First-principles data

tetragonal ZrO2 | HSEsol | theoretical band gap: 5.66 eV [experimental value: band gap 5.8 eV (tetragonal)]
Li2BiNbO6 [Amm2, no. 38] | DFT (PBEsol) (remark: doubtful) | mean electron effective mass: 0.65 electron masses